DFT results

At the r2SCAN+rVV10 level, P42/nmc ZrO2 containing 6.25 cation% Y, 3.12 cation% Si and compensating vacancies on 1.56% of O sites (0 GPa, Zr29Y2SiO63 quasirandom supercell, single configuration) (remark: not checked against measurements) shows a theoretical band-gap energy (counting any defect levels) of 4.57 eV.
At the r2SCAN+rVV10 level, SiH2Cl2 on an initially clean (10-10) surface of GaN (molecularly adsorbed at 1.01 per nm²) (remark: at best metastable, as a reacted form is lower in r2SCAN+rVV10) shows a shortest bond from adsorbate Cl to surface Ga of 2.75 Å, a maximum adsorption-induced Si–Cl bond length change of 0.026 Å and a maximum adsorption-induced Si–H bond length change of -0.007 Å.
At the PBE0-D3(BJ)/SMD//B3LYP-D4 with no outer waters level, the substitution of H3PO4 for H2O in aqueous [Zr(OH)2(H2O)6]²⁺ to form [Zr(H2PO4)(OH)(H2O)6]²⁺ (ligand, in any protonation state: phosphate) (remark: not checked against measurements, and ωB97M-V/SMD's mean absolute error on binding constants is 8.1 log units) shows a log K at 25 °C of 6.8.
At the transition-state theory on rev-vdW-DF2//r2SCAN+rVV10 level, the reaction O-[C3H9Si]* + Hf(NMe2)4 → O-Hf(NMe2)3* + [C3H9Si]NMe2 (Hf(NMe2)4 = tetrakis(dimethylamido)hafnium) at a full inhibitor layer of (dimethylamino)trimethylsilane (bound by SiMe3(NMe2) + H* → SiC3H9* + C2H7N; 2.7 per nm²), less one molecule per cell, on a-Al2O3 (7.2 OH/nm²) (1.11 nm² surface unit cell, gas-phase pressure of 10 Pa) (remark: not checked against measurements; one patch of a glass that a learned potential made; the slab has a lower form; with estimated vibrations) shows a log10(r_net / s⁻¹) per site at 150 °C, competing reactions neglected of -12.7, a log10(r_net / s⁻¹) per site at 250 °C, competing reactions neglected of -11.5 and a log10(r_net / s⁻¹) per site at 350 °C, competing reactions neglected of -10.7.
According to HSE06 at r2SCAN's lattice, an oxygen self-interstitial (O_i) in monoclinic ZrO2 (defect charge 0, O site with CN = 3, C1 point symmetry) has an oxygen–oxygen bond distance in the defect centre of 1.446 Å.
According to optB88-vdW//rev-vdW-DF2, BN adsorption on Ni-terminated δ-Ni2Si(100), axes ordered b < a < c (remark: the same calculation in rev-vdW-DF2 missed its lab check) has a formation energy relative to BH3(g), NH3(g) and H2(g) of -0.61 eV.
At the r2SCAN+rVV10 level, an adatom of Si on free-standing monolayer h-BN shows a charge state with the lowest formation energy at midgap EF of 0.00 e.
According to B2GP-PLYP-D3(BJ)//ωB97X-D3(BJ), gas-phase ZnCl⁺ production via e⁻ + ZnCl(NiPr2) → ZnCl⁺ + NiPr2 + 2e⁻ (remark: not checked against measurements) has a 0 K thermochemical threshold energy of 11.99 eV.
According to LAK on r2SCAN geometries, an O atom (bonded to 1 In, 1 Ga and 2 Zn; 2.50 Å from the defect) at interstitial H (charge +1; as a hydroxyl; nearest metals Ga at 2.5 Å, In at 2.5 Å, In at 2.5 Å, Zn at 2.7 Å and In at 3.3 Å) in amorphous InGaZnO_x (In/Ga/Zn molar ratio 4/1/1) (remark: such values missed their lab check; a learned potential made the glass; the sign means little, as η is near 1) has a C_Q(¹⁷O) of 2.87 MHz.
At the r2SCAN+rVV10 level, an inhibitor layer of pyridine (bound by pyridine → C5H4N* + ½ H2) on bare Pt(111) (1.67 nm² cell, 0.6 molecules per nm²) shows an electronic work function (eWF) of 4.87 eV.
At the harmonic transition-state theory on RPBE//rev-vdW-DF2 level, CH3C(CH2)NC* → CH3C(CH2)N* + C* on Ni/Si-terminated NiSi(111) (remark: the surface itself rearranges; the barrier may be far too high, as the path may not begin at the reactant's lowest pose) shows a log10 of the forward rate constant in s⁻¹ at 200 °C of 2.1, a log10 of the forward rate constant in s⁻¹ at 300 °C of 4.2, a log10 of the forward rate constant in s⁻¹ at 400 °C of 5.7 and a log10 of the reverse rate coefficient in s⁻¹ per surface site at 300 °C, for unit coverages of the reacting species of 0.5.
At the ωB97X-D3(BJ) level, gaseous OsOF4⁻ (doublet, anion of: tetrafluorooxoosmium) shows a d(Os–O) of 1.683 Å, a center-to-ligand d_min(Os–F) of 1.884 Å, a longest Os(center)–F(ligand) distance of 1.971 Å, a narrowest F–Os–F angle of 87 deg, a maximum F-Os-F angle of 168 deg and a θ_min(F–Os–O) of 96 deg.
According to HSE06 ΔSCF on r2SCAN+rVV10 geometries, an O atom (in OH; bonded to H, and to 2 Hf of the surface) of reacted H2O (split into OH (on Hf) and H (on O)) on clean (001) face of HfO2 in the monoclinic phase (at a coverage of 0.95/nm²) (remark: its lab check passed, but had no case like this; the surface is metastable, as it has a lower form; other products may be lower) has a binding energy Eb of the oxygen 1s level with respect to the vacuum level of the surface without adsorbates (calibrated to one measured line) of 537.33 eV and an EB(O 1s) − EB(substrate O 1s) of 1.29 eV.
At the ωB97M-V/SMD//B3LYP-D4 level, the aqueous cleavage of the Si-O bond of Si(OH)F2-OSiH3 (a cluster model of SiO2) by F⁻ with NH4⁺ (3 further explicit waters, etchant at 1 mol/L, its parts already together, associative path) (remark: this method missed its lab check; the vibrations don't confirm a saddle) shows a ΔE_elec of TS4 (Si–O cleavage) vs. separated reactants of -47.3 kJ/mol.
At the harmonic transition-state theory on RPBE//rev-vdW-DF2 level, cleavage of iodine from surface-bound SiHI3, with SiHI2 and I both staying adsorbed, on NbSi2(10-12) terminated by silicon (remark: the barrier may be too low, as DFT didn't follow the whole path) shows a log10 of the reverse rate coefficient in s⁻¹ per surface site at 300 °C, for unit coverages of the reacting species of 3.8 and a log10 of the reaction probability per gas-surface collision at 300 °C of -5.7.
According to ωB97M-V//ωB97X-D3(BJ), the gas-phase dissociative ionization e⁻ + PFCl → PF + Cl⁺ + 2 e⁻ (remark: not checked against measurements) has a 0 K thermochemical threshold energy of 16.58 eV.
According to ωB97M-V/SMD//B3LYP-D4 with 12 explicit outer waters, the neutral complex [B(C2O4)(OH)(H2O)] in water (tetrahedral, singlet, ligand bound by 2 carboxyl O; ligand, in any protonation state: oxalate) (remark: a species often fell apart among outer waters) has a net intrinsic atomic orbital charge of the outer-sphere water molecules of 0.27 e.
According to r2SCAN meta-GGA, an O atom (bonded to 1 In, 1 Ga and 1 Zn; 3.83 Å from the defect) at an O vacancy (charge 0; the missing O was bonded to 2 In and 1 Zn; nearest metals In at 1.6 Å, In at 2.3 Å, Ga at 2.8 Å, Zn at 2.9 Å and Ga at 3.4 Å) in amorphous InGaZnO_x (In/Ga/Zn molar ratio 3/2/1) (remark: such values missed their lab check; a learned potential made the glass) has a C_Q(¹⁷O) of -5.07 MHz and a quadrupolar asymmetry parameter ηQ of 0.72.
According to rev-vdW-DF2, H atom transfer from adsorbed CH3CH2CH2CH3 to the Si-terminated C54-TiSi2(111) surface, leaving CH3CH2CH2CH2* (remark: not checked against measurements) has a reaction energy at infinite separation of the adsorbed species of 0.15 eV.
According to transition-state theory on r2SCAN+rVV10, the reaction O-H* + HfCp2Me2 → O-Hf(C5H5)2Me* + CH4 (HfCp2Me2 = bis(cyclopentadienyl)dimethylhafnium) at a full inhibitor layer of acetic acid (bound by AcOH + OH* → C2H3O2* + H2O; 3.4 per nm²) on a-SiO2 (4.1 OH/nm²) (1.45 nm² surface unit cell, gas-phase pressure of 10 Pa) (remark: not checked against measurements; a spectator ligand has slipped on or left its metal; one patch of a glass that a learned potential made; the slab has a lower form; with estimated vibrations) has a log10(r_net / s⁻¹) per site at 150 °C, competing reactions neglected of -12.0, a log10(r_net / s⁻¹) per site at 250 °C, competing reactions neglected of -10.0 and a log10(r_net / s⁻¹) per site at 350 °C, competing reactions neglected of -8.7.
At the HSE06 hybrid DFT level, B2 AlOs (r2SCAN lattice parameters and atomic positions) shows an average carrier speed at the Fermi level of 9.37 ×10⁵ m/s.
At the r2SCAN meta-GGA level, a Zn atom (bonded to 4 O; 3.87 Å from the defect) at an O vacancy holding two H (charge +2; as one H on metal and a hydroxyl; the missing O was bonded to 1 Ga and 3 Zn; nearest metals Ga at 1.7 Å, Zn at 2.0 Å, Zn at 2.1 Å, Zn at 2.4 Å and Ga at 3.3 Å) in amorphous In-Ga-Zn oxide (In:Ga:Zn = 1:3:6) (remark: not checked against measurements; a learned potential made the glass; includes a lasting rearrangement of the glass; without the cell's charged background, about 0.2 eV higher per unit of positive charge; with the core hole its sign may differ) shows a Zn 1s binding energy shift in the initial-state approximation, relative to the Zn mean in the pristine film of 0.37 eV and a change in the atom's initial-state Zn 1s binding energy on introducing the defect of 0.08 eV.
At the r2SCAN+rVV10 level, Pca2₁ Hf0.5Zr0.5O2 with 12.5% Al on cation sites, compensated by vacancies on 3.12% of O sites ((111) growth plane, 0% biaxial strain, disorder represented by a single quasi-random Hf14Zr14Al4O62 supercell) (remark: the polar phase is strongly distorted; a more distorted form of the stress-free polar phase is lower) shows an effective coordination number of aluminum of 5.0, a mean bond length around Al of 1.891 Å, an effective coordination number of hafnium of 6.4, a mean bond length around Hf of 2.114 Å, an effective coordination number of zirconium of 6.3 and a mean bond length around Zr of 2.129 Å.
According to r2SCAN+rVV10, lone In adatom on a suspended 1T-PtSe2 sheet, one layer thick, with a single Pt vacancy (adsorption site on approach from below) (remark: this method missed its lab check) has a z − z_mid, with z_mid the mid-plane of the sheet of -2.24 Å.
At the ωB97M-V/SMD//B3LYP-D4 level, Si nitride Si-N scission by H3PO4 (Si(NH2)F2-N(SiH3)2 cluster, aqueous phase) (3 added explicit waters, c(etchant) = 1 mol/L, along the associative path) (remark: this method missed its lab check) shows a ΔG‡ of TS4 (H transfer) measured from the separated reactants at 25 °C of -16.0 kJ/mol, a ΔG for forming the fourth intermediate, an adduct, from the isolated reactants at 25 °C of -25.9 kJ/mol, a Gibbs free energy of TS5 (H transfer) relative to the separated reactants at 25 °C of -19.4 kJ/mol, a G_rel of the 5th intermediate (adduct, T = 25 °C, referenced to separated reactants) of -34.7 kJ/mol, a G(TS6, Si-N breaking) − G(separated reactants) at 25 °C of -17.6 kJ/mol and a free energy of the product complex with respect to the isolated reactants at 25 °C of -47.2 kJ/mol.
At the r2SCAN+rVV10 level, the reaction Cl* + B2H6 → H* + B2H5Cl on dimerized Si(100)-(2×1) surface saturated with one Cl atom per dimer atom (simulation cell cross-section 1.18 nm²) shows a d_H-Si (new bond, product state) of 1.49 Å.
According to harmonic transition-state theory on rev-vdW-DF2, the elementary step cyclo[CH2CH2CHCHCH]* → c-C5H6* + H* on the silicon-terminated NiSi2(111) surface (remark: this method missed its lab check on barriers; the barrier may be too low, as DFT didn't follow the whole path) has a log10 of the forward rate constant in s⁻¹ at 200 °C of 3.9, a log10 of the forward rate constant in s⁻¹ at 300 °C of 5.7, a log10 of the forward rate constant in s⁻¹ at 400 °C of 7.0 and a log10 of the reverse rate coefficient in s⁻¹ per surface site at 300 °C, for unit coverages of the reacting species of 6.1.
At the RPBE//r2SCAN+rVV10 level, H2O adsorbed on a full inhibitor layer of methanethiol (bound by MeSH → CH3S* + ½ H2; 6.1 per nm²) on bare Cu(111) (1.48 nm² cell) (remark: r2SCAN+rVV10 missed its lab check on layers' densities and losses) shows a non-dissociative adsorption energy (negative if bound) of 0.05 eV.
According to DD-RSH-CAM, substitutional cobalt on the aluminum site (CoAl) in Al7InN8 in #8 (ordered-alloy cell, site 4b, N coordination number 4, mean interatomic distance to these N atoms 1.89 Å) has a d_min(Co–N), q = +1 of 1.90 Å, a displacement of Co from the lattice site in charge state +1 of 0.06 Å, a d_min(Co–N), q = 0 of 1.91 Å, a displacement of Co from the lattice site in charge state 0 of 0.01 Å, a d_min(Co–N), q = -1 of 2.01 Å and a displacement of Co from the lattice site in charge state -1 of 0.02 Å.
At the B2GP-PLYP-D3(BJ)//ωB97X-D3(BJ) level, the reaction Al(NCO)2(g) + e⁻ → Al(NCO)⁺(g) + NCO⁻(g) + e⁻ (remark: not checked against measurements) shows a 0 K thermochemical threshold energy of 8.78 eV.
According to binary-encounter-Bethe (BEB) theory on Hartree-Fock orbitals with an ωB97M-V threshold, gaseous CuCp(N2) (name: (cyclopentadienyl)(dinitrogen)copper) (remark: not checked against measurements; Hartree-Fock's electronic state may differ from DFT's) has a Maxwellian electron-impact ionization rate coefficient at Te = 2 eV of 9.3e-16 m³/s, a Maxwellian electron-impact ionization rate coefficient at Te = 3 eV of 4.9e-15 m³/s, a Maxwellian electron-impact ionization rate coefficient at Te = 5 eV of 2.4e-14 m³/s and a Maxwellian electron-impact ionization rate coefficient at Te = 10 eV of 1.1e-13 m³/s.
According to r2SCAN-D4//ωB97X-D3(BJ), the Rh(CO)2 + Cl channel of gas-phase RhCl(CO)2 dissociation (remark: not checked against measurements) has a dissociation energy at 0 K of 3.82 eV.